First-principles data

Compound & Space group & System & Method & Remark & Formation energy [eV per atom] \\
\hline
tetragonal Pt$_2$Pu$_2$Sn & P4/mbm & - & DFT (r2SCAN) & - & -1.02 \\
tetragonal Ag$_2$Al$_2$Y & I4/mmm & - & GAM & doubtful: it relaxed to a cell whose proportions differ from the given one's by over 8% & 0.11 \\
trigonal InPb$_2$Pd$_9$ & P$\bar{3}$m1 & - & DFT-PBEsol & - & -0.34 \\
trigonal GeI$_6$Mn$_2$ & P$\bar{3}$1m & - & rev-vdW-DF2 & - & -0.66 \\
monoclinic C$_8$H$_6$O$_2$ & P2$_1$/c & - & r2SCAN+D3(BJ)-ATM & - & -0.17 \\
In8B2AsPSb8 & C222 & - & MACE-MPA-0 (machine-learned potential) & - & 0.07 \\
orthorhombic NSc$_4$ & Cmce & - & SevenNet-0 (machine-learned potential) & doubtful: it relaxed to a cell whose proportions differ from the given one's by over 8% & -0.84 \\
tetragonal O$_2$Tb$_2$Te & I4/mmm & - & SevenNet-l3i5 (machine-learned potential) & - & -2.97 \\
monoclinic Co$_2$RuSi$_3$Ti$_3$ & Cm & - & GAM & doubtful: it includes the strain energy of another functional's geometry & -0.07 \\
rhombohedral ClCsSe$_3$ & R3m & - & DFT-PBEsol & - & -0.43 \\
orthorhombic Ag$_4$Au$_3$Sr$_2$ & Fmmm & - & DFT (r2SCAN) & doubtful: it includes the strain energy of another functional's geometry & -0.34 \\
triclinic AgC$_2$CuN$_2$O$_2$ & P$\bar{1}$ & P$\bar{1}$ configuration, 100% heteroatomic pairs & DFT (LDA) & doubtful: it includes the strain energy of another functional's geometry & 0.21 \\
monoclinic AsBaSn & P2$_1$/m & - & PET-MAD-S 1.6 (machine-learned potential) & - & -0.76 \\
trigonal AlAs$_4$In$_5$Sb$_2$ & P3m1 & - & MS1 & - & -0.23 \\
tetragonal AuCrMn$_2$N & P4/mmm & - & DFT-PBEsol & - & -0.21 \\
tetragonal Co$_2$PtV$_3$ & P4/mmm & - & rSCAN & - & -0.21 \\
MnCo2In & Fm-3m & - & OFR2 & - & 0.01 \\
rhombohedral CsF$_6$Os & R$\bar{3}$m & - & DFT (LDA) & - & -2.37 \\
hexagonal IrSn$_8$ & P$\bar{6}$2m & - & hybrid DFT (HSE06) & - & 0.00 \\
monoclinic CoGe$_4$Ir$_2$ & C2/m & - & optPBE-vdW & doubtful: it includes the strain energy of another functional's geometry & -0.18 \\
orthorhombic CdMg$_2$Se$_2$Te & Cmc2$_1$ & - & DFT-PBEsol & - & -0.89 \\
hexagonal AsAuCa & P6$_3$mc & - & vdW-DF2 & - & -0.88 \\
rhombohedral Cr$_2$ILiO$_6$ & R3 & - & BEEF-vdW & doubtful: it includes the strain energy of another functional's geometry & -1.40 \\
trigonal SSe$_5$TiV$_2$ & P3m1 & - & SCAN+rVV10 & doubtful: it includes the strain energy of another functional's geometry & -0.99 \\
tetragonal GeNi$_5$Si & P4/mmm & - & vdW-DF2 & doubtful: it includes the strain energy of another functional's geometry & -0.09 \\
orthorhombic S$_3$Ti & Cmcm & - & HSE06+D3(BJ) & doubtful: it includes the strain energy of another functional's geometry & -1.24 \\
cubic Ag$_6$Bi$_2$C$_4$O$_{16}$S & Fd$\bar{3}$ & - & DFT-PBEsol & - & -0.84 \\
tetragonal CoSb$_2$U & P4/nmm & - & hybrid DFT (HSE06) & not the ground state; doubtful & -0.60 \\
trigonal Cu$_2$Mg$_3$P$_4$Pb$_2$ & P$\bar{3}$m1 & - & PET-OMat-S (machine-learned potential) & - & -0.31 \\
trigonal Ga$_2$MgSrZn$_2$ & P$\bar{3}$m1 & - & DFT (LDA) & doubtful: it includes the strain energy of another functional's geometry & -0.32 \\
tetragonal Au$_{12}$SnZn$_3$ & P4/mmm & - & DFT (LDA) & doubtful: it includes the strain energy of another functional's geometry & -0.09 \\
rhombohedral Ga$_8$Pt$_6$Si & R$\bar{3}$ & - & DFT (r2SCAN) & - & -0.61 \\